DFT results

r²SCAN predicts that nickel diffusing by the vacancy mechanism in tantalum silicide TaSi₂ [P6₂22] (replacing silicon, with a silicon-site vacancy as its partner) (remark: not checked against measurements; activation energies built on it missed their lab check) has a migration barrier Em (∥ [001]) of 1.02 eV, an Em (3D), upper bound of 1.13 eV and an E_saddle,max (solute hops) − E_min (solute–vacancy pair) of 1.02 eV. rev-vdW-DF2 gives CHNH₂* → CHNH* + H* on the N-terminated ε-TaN(101̄1) surface (remark: not checked against measurements) a ΔE of reaction with adsorbates at infinite separation of -1.36 eV. transition-state theory on ωB97M-V//PBE0-D3(BJ) predicts that the gas-phase reaction TaEtF4 → TaHF4 + C2H4 (remark: not checked against measurements) has a lg(k∞/s⁻¹) at T = 200 °C of -3.4, a lg(k∞/s⁻¹) at T = 300 °C of -0.6 and a lg(k∞/s⁻¹) at T = 400 °C of 1.4. DD-RSH-CAM + a hydrogenic model with r2SCAN's band mass predicts that a Mgᵢ center in cubic CdS [F4̄3m] (remark: a lower state may be missing; this method missed its lab check) has an E(+2/+1) - E_VBM of 2.57 eV, an E_CBM - E(+2/+1) of 0.11 eV, an E(+1/0) - E_VBM of 2.65 eV and an E_CBM - E(+1/0) of 0.03 eV.